BiNbO4 [P-4m2, #115] by SevenNet-0 (machine-learned potential) → lowest ω_opt(Γ) (< 0 if imaginary) -164.7 cm^-1
ordered CdSe0.5Te0.5 [P3m1, #156] by DFT (PBE) → lowest ω_opt(Γ) (< 0 if imaginary) 30.82 cm^-1
BaPbTi2O6 [I4mm], +2% biaxial strain in the (110) plane, other dimensions held by DFT (PBE) → lowest ω_opt(Γ) (< 0 if imaginary) 79.17 cm^-1, mean high-frequency relative permittivity 5.538, n_avg (long-wavelength limit, mean over directions) 2.353
rock-salt NaBr, +1.5% biaxial strain in the (001) plane by DFT (PBEsol) → lowest ω_opt(Γ) (< 0 if imaginary) 119.3 cm^-1